Formula	Symmetry	Method	Result
VFeRuIr	Pmmm	r²SCAN	⟨q_Bader⟩(V) 1.24 e; ⟨q_Bader⟩(Fe) 0.46 e; ⟨q_Bader⟩(Ru) -0.53 e; ⟨q_Bader⟩(Ir) -1.17 e
hexagonal CaCu2Sn	P63/mmc	HSE06	theoretical VBM–CBM gap 0.00 eV
orthorhombic LuNiC2	Amm2	r²SCAN	R(450 nm) 33 %; R(550 nm) 41 %; R(633 nm) 44 %; R(650 nm) 44 %
monoclinic SrMgP3O2N5	P21/c	r2SCAN shifted to the HSE06 gap	refractive index in the long-wavelength limit 1.87; ε∞ 3.49; index of refraction at 589 nm 1.89; long-wavelength Δn 0.025; optical birefringence at 589 nm 0.028; Abbe number (νd) 53